First-principles data

Compound	Case	Functional	Remark	Result
Ta_3 cluster on monolayer MoS2	lowest form found, unreacted with the surface	PBEsol	the same calculation in r2SCAN+rVV10 missed its lab check; rests on an intact structure that is metastable against reacting with the surface	binding energy per atom against isolated adatoms (positive if bound) 2.16 eV; energy per atom relative to the bulk metal 3.11 eV; binding energy per atom against free atoms (positive if bound) 5.82 eV
Ru2 cluster adsorbed on clean alpha-Al2O3(0001)	lowest form found, unreacted with the surface	HSE06+D3(BJ)//r2SCAN+rVV10	the same calculation in r2SCAN+rVV10 missed its lab check; the flat form isn't level	binding energy per atom against isolated adatoms (positive if bound) 0.95 eV; energy to detach one atom as an isolated adatom 1.90 eV; binding energy per atom against free atoms (positive if bound) 2.60 eV
Cu_4 cluster on monolayer WSe2	lowest form found, unreacted with the surface	HSE06+D3(BJ)//r2SCAN+rVV10	the same calculation in r2SCAN+rVV10 missed its lab check	binding energy per atom against isolated adatoms (positive if bound) 0.90 eV; binding energy per atom against free atoms (positive if bound) 1.95 eV; energy to split into adsorbed clusters of 2 and 2 atoms 1.45 eV
cluster of 3 Ta atoms on the clean W termination of WC(0001)	lowest form found, unreacted with the surface	RPBE	the same calculation in r2SCAN+rVV10 missed its lab check	binding energy per atom against isolated adatoms (positive if bound) 0.62 eV; energy to detach one atom as an isolated adatom 1.19 eV; energy per atom relative to the bulk metal 1.02 eV; binding energy per atom against free atoms (positive if bound) 6.46 eV
a 2-atom Fe cluster on graphene	lowest form found, unreacted with the surface	rev-vdW-DF2	the same calculation in r2SCAN+rVV10 missed its lab check	binding energy per atom against isolated adatoms (positive if bound) 0.86 eV; energy to detach one atom as an isolated adatom 1.72 eV; energy per atom relative to the bulk metal 3.31 eV; binding energy per atom against free atoms (positive if bound) 1.73 eV
cluster of 3 Pt atoms on Ag(111)	lowest form found, unreacted with the surface	RPBE	the same calculation in r2SCAN+rVV10 missed its lab check	binding energy per atom against isolated adatoms (positive if bound) 0.48 eV; energy to detach one atom as an isolated adatom 0.90 eV; energy per atom relative to the bulk metal 1.16 eV; binding energy per atom against free atoms (positive if bound) 3.67 eV
Co_3 on bare Si(100)-p(2×2) featuring buckled surface dimers, no passivation	lowest form found, unreacted with the surface	r2SCAN+rVV10	this method missed its lab check; an atom lies within the surface; rests on an intact structure that is metastable against reacting with the surface	binding energy per atom against isolated adatoms (positive if bound) 0.05 eV; energy to detach one atom as an isolated adatom 0.16 eV; binding energy per atom against free atoms (positive if bound) 3.90 eV
cluster of 5 Pt atoms on Ir(111)	lowest form found, unreacted with the surface	r2SCAN+rVV10	this method missed its lab check; a larger cell may hold a lower, longer shape	binding energy per atom against isolated adatoms (positive if bound) 0.44 eV; energy to detach one atom as an isolated adatom 0.80 eV; energy per atom relative to the bulk metal 0.50 eV; binding energy per atom against free atoms (positive if bound) 5.61 eV; energy to split into adsorbed clusters of 3 and 2 atoms 0.90 eV
cluster of 2 Cu atoms on the clean rutile TiO2(110) surface	lowest form found, unreacted with the surface	HSE06+D3(BJ)//r2SCAN+rVV10	the same calculation in r2SCAN+rVV10 missed its lab check; the program warned about an electronic state; depends on the slab's thickness	binding energy per atom against isolated adatoms (positive if bound) 0.70 eV; energy to detach one atom as an isolated adatom 1.41 eV
a 6-atom Al cluster on bare ZrN(100)	lowest form found, unreacted with the surface	PBEsol	the same calculation in r2SCAN+rVV10 missed its lab check	binding energy per atom against isolated adatoms (positive if bound) 0.36 eV; energy to detach one atom as an isolated adatom 0.48 eV; energy per atom relative to the bulk metal 0.09 eV; binding energy per atom against free atoms (positive if bound) 3.72 eV; energy to split into adsorbed clusters of 4 and 2 atoms 0.05 eV; energy to split into adsorbed clusters of 3 and 3 atoms 0.45 eV
Rh_3 on bare Ge(100)-p(2×2) featuring buckled surface dimers, no passivation	lowest form found, including any reaction with the surface	PBEsol	the same calculation in r2SCAN+rVV10 missed its lab check; an atom lies within the surface; may include a change of the surface itself; it reacts with the surface, and a lower structure may well be missing	binding energy per atom against isolated adatoms (positive if bound) 0.70 eV
Al_4 on NH-terminated TiN(111), NH filling every site of the next N layer	lowest form found, unreacted with the surface	RPBE	the same calculation in r2SCAN+rVV10 missed its lab check; an idealized termination	binding energy per atom against isolated adatoms (positive if bound) -0.11 eV; energy to detach one atom as an isolated adatom 0.13 eV; energy per atom relative to the bulk metal 0.44 eV; binding energy per atom against free atoms (positive if bound) 2.72 eV; energy to split into adsorbed clusters of 2 and 2 atoms 0.05 eV
Ni_6 adsorbed on F-covered α-cristobalite SiO2(101) (4.9 F/nm²)	lowest form found, unreacted with the surface	r2SCAN+rVV10	this method missed its lab check; an atom lies within the surface; includes the cost of raising sunken adatoms to the surface; rests on an intact structure that is metastable against reacting with the surface	binding energy per atom against isolated adatoms (positive if bound) 1.74 eV; energy to detach one atom as an isolated adatom 2.19 eV
a 2-atom Sn cluster on W(110)	lowest form found, unreacted with the surface	PBEsol	the same calculation in r2SCAN+rVV10 missed its lab check	binding energy per atom against isolated adatoms (positive if bound) 0.13 eV; energy to detach one atom as an isolated adatom 0.27 eV
cluster of 4 W atoms on Ta(110)	lowest form found, unreacted with the surface	r2SCAN+rVV10	this method missed its lab check	binding energy per atom against isolated adatoms (positive if bound) 0.64 eV; energy to detach one atom as an isolated adatom 1.13 eV; energy per atom relative to the bulk metal 1.22 eV; binding energy per atom against free atoms (positive if bound) 7.13 eV; energy to split into adsorbed clusters of 2 and 2 atoms 1.56 eV
cluster of 3 Ti atoms on Al(111)	lowest form found, unreacted with the surface	PBEsol	the same calculation in r2SCAN+rVV10 missed its lab check; its magnetic state differs between methods	binding energy per atom against isolated adatoms (positive if bound) 1.03 eV; energy to detach one atom as an isolated adatom 1.70 eV; energy per atom relative to the bulk metal 1.08 eV; binding energy per atom against free atoms (positive if bound) 4.74 eV
3-atom Ru cluster on the bare MgO(100) surface	lowest form found, unreacted with the surface	PBEsol	the same calculation in r2SCAN+rVV10 missed its lab check	binding energy per atom against isolated adatoms (positive if bound) 2.14 eV; energy to detach one atom as an isolated adatom 3.30 eV; energy per atom relative to the bulk metal 3.95 eV; binding energy per atom against free atoms (positive if bound) 3.82 eV
5-atom W cluster on clean W2N(001) in the tetragonal β-Mo2N structure type	lowest form found, unreacted with the surface	r2SCAN+rVV10	this method missed its lab check; rests on an intact structure that is metastable against reacting with the surface; the slab's magnetism may be an artefact; the surface is metastable, as it has a lower form	binding energy per atom against isolated adatoms (positive if bound) 0.93 eV; energy to detach one atom as an isolated adatom 1.34 eV; energy per atom relative to the bulk metal 1.62 eV; binding energy per atom against free atoms (positive if bound) 6.73 eV; energy to split into adsorbed clusters of 3 and 2 atoms 1.91 eV
Co_2 adsorbed on 4H-SiC(0001) precovered with 1 ML of H (one atop each topmost Si)	lowest form found, including any reaction with the surface	PBEsol	the same calculation in r2SCAN+rVV10 missed its lab check; it reacts with the surface, and a lower structure may well be missing	binding energy per atom against isolated adatoms (positive if bound) 0.34 eV; energy per atom relative to the bulk metal 1.82 eV; binding energy per atom against free atoms (positive if bound) 4.00 eV
4-atom Sb cluster on the bare AlN(10-10) surface	lowest form found, unreacted with the surface	rev-vdW-DF2	the same calculation in r2SCAN+rVV10 missed its lab check	binding energy per atom against isolated adatoms (positive if bound) 0.93 eV; energy to detach one atom as an isolated adatom 1.55 eV; binding energy per atom against free atoms (positive if bound) 3.31 eV; energy to split into adsorbed clusters of 2 and 2 atoms 0.66 eV
Mo 5-mer on monolayer hexagonal BN	lowest form found, unreacted with the surface	rev-vdW-DF2	the same calculation in r2SCAN+rVV10 missed its lab check	binding energy per atom against isolated adatoms (positive if bound) 3.30 eV; energy to detach one atom as an isolated adatom 4.48 eV; energy per atom relative to the bulk metal 3.20 eV; binding energy per atom against free atoms (positive if bound) 3.56 eV; energy to split into adsorbed clusters of 3 and 2 atoms 4.44 eV
cluster of 2 Ir atoms on Mo(110)	lowest form found, unreacted with the surface	r2SCAN+rVV10	this method missed its lab check	binding energy per atom against isolated adatoms (positive if bound) 0.03 eV; energy to detach one atom as an isolated adatom 0.05 eV; energy per atom relative to the bulk metal 0.13 eV; binding energy per atom against free atoms (positive if bound) 7.45 eV
5-atom Cu cluster on the bare GaAs(110) surface	lowest form found, unreacted with the surface	r2SCAN+rVV10	this method missed its lab check; may include a change of the surface itself; an atom lies within the surface	binding energy per atom against isolated adatoms (positive if bound) 0.71 eV; energy per atom relative to the bulk metal 0.96 eV; binding energy per atom against free atoms (positive if bound) 3.18 eV; energy to split into adsorbed clusters of 3 and 2 atoms 0.92 eV
cluster of 2 Mn atoms on Cu(111)	lowest form found, unreacted with the surface	r2SCAN+rVV10	this method missed its lab check	binding energy per atom against isolated adatoms (positive if bound) 0.01 eV; energy to detach one atom as an isolated adatom 0.01 eV; binding energy per atom against free atoms (positive if bound) 2.71 eV